PBE gives a film, in (111) orientation, of Co (slab thickness of about 8 Å) a DOS near EF (about ±0.2 eV) of 0.811 states/eV per atom, a spin polarisation near the Fermi level of -62.36 % and a maximum local spin moment of 1.773 μB.
PBEsol gives CrPtSb₂(101̄0) [P3̄m1] (d_slab = 3.6 Å) a DOS near EF (about ±0.2 eV) of 0.642 states/eV per atom, a spin polarisation near the Fermi level of 37.35 % and a maximum local spin moment of 3.342 μB.
BLYP gives NiCoMn₂(1 1 0) [P4/mmm] (d_slab = 6.1 Å) a DOS near EF (about ±0.2 eV) of 1.121 states/eV per atom, a spin polarisation near the Fermi level of 23.60 % and a maximum local spin moment of 3.446 μB.
LDA predicts that Fe₂MoB₄(0 0 1) [Immm] (d_slab = 6.3 Å) has a DOS near EF (about ±0.2 eV) of 0.699 states/eV per atom, a spin polarisation near the Fermi level of -30.34 % and a maximum local spin moment of 1.422 μB.
PW91 predicts that Co₂W₂BP(0 1 0) [Pmn2₁] (d_slab = 17.5 Å) has a DOS near EF (about ±0.2 eV) of 0.753 states/eV per atom.
PBEsol gives the (110) surface of TiCoCuAl [P4mm] (9.9 Å film) a DOS near EF (about ±0.2 eV) of 0.789 states/eV per atom.
PBEsol predicts that CuAg₂Sb(0 1 0) [Pmn2₁] (d_slab = 10.3 Å) has a DOS near EF (about ±0.2 eV) of 0.295 states/eV per atom.
PBEsol gives PbTaSe₂ [P6̄m2] a DOS near EF (about ±0.2 eV) of 0.434 states/eV per atom and an average electron speed at the Fermi level of 4.945 10⁵ m/s.
LDA predicts that a (101) film of CuO (about 8 Å thick, with S for the outermost O) has a DOS near EF (about ±0.2 eV) of 0.522 states/eV per atom and a maximum local spin moment of 0.000 μB.
rev-vdW-DF2 gives fcc Ag(1 1 1) (d_slab = 18.7 Å) a DOS near EF (about ±0.2 eV) of 0.275 states/eV per atom.
PBE predicts that GaRuZrMg(1 1 0) [F4̄3m] (d_slab = 4.5 Å) has a DOS near EF (about ±0.2 eV) of 1.283 states/eV per atom.
PBE gives WV₂Ge₆ [C222] a DOS near EF (about ±0.2 eV) of 0.511 states/eV per atom.